Computed values

NiAs-type PtSn (P63/mmc)
functional: r2SCAN+SOC
density of states within about 0.4 eV of the Fermi energy: 0.367 states/eV per atom